Simulation summary

DFT (PBEsol) run on K2MgAu9 (Pmm2) finished: shear modulus = 32 GPa, Young's modulus of elasticity = 85 GPa
r2SCAN meta-GGA run on LiIrTeO6 (P-31c) finished: shear modulus = 32 GPa, Young's modulus of elasticity = 83 GPa
r2SCAN meta-GGA run on tetragonal TaIr8 (No. 139) finished: shear modulus = 216 GPa, Young's modulus of elasticity = 541 GPa
r2SCAN meta-GGA run on CsCl-type LaZn (Pm-3m) finished: shear modulus = 27 GPa, Young's modulus of elasticity = 69 GPa
r2SCAN meta-GGA run on Fe2Rh3Pd (P4/mmm) finished: shear modulus = 106 GPa, Young's modulus of elasticity = 274 GPa
r2SCAN+U run on monoclinic tungsten trioxide (No. 13) finished: shear modulus = 50 GPa, Young's modulus of elasticity = 133 GPa
r2SCAN meta-GGA run on trigonal SrSnTe2 (No. 164) finished: shear modulus = 25 GPa, Young's modulus of elasticity = 62 GPa
r2SCAN+rVV10 run on monoclinic CaMgCl4 (No. 10) finished: shear modulus = 19 GPa, Young's modulus of elasticity = 47 GPa